Computed values

We ran HSE on arsenic at a substitutional site neighboring the silicon self-interstitial (As_Si–Si_i) in silicon-I (lowest-energy configuration for each charge state) (remark: the pair may not be bound) and found that its lowest principal value of the elastic dipole (positive if it expands the crystal) (charge +3, Fermi level at the valence band top) is 8.9 eV, its middle principal value of the elastic dipole (positive if it expands the crystal) (charge +3, Fermi level at the valence band top) is 9.9 eV and its highest principal value of the elastic dipole (positive if it expands the crystal) (charge +3, Fermi level at the valence band top) is 10.4 eV.

When a nickel-on-yttrium substitution (Ni_Y) in cubic yttrium oxide (space group Ia-3, cubic) (lowest-energy configuration for each charge state) is calculated with DD-r²SCAN (remark: the supercell may bias an open shell's anisotropy; not checked against measurements), the lowest principal value of the elastic dipole (positive if it expands the crystal) (charge 0) is -18.1 eV, the middle principal value of the elastic dipole (positive if it expands the crystal) (charge 0) is -11.4 eV and the highest principal value of the elastic dipole (positive if it expands the crystal) (charge 0) is -9.1 eV.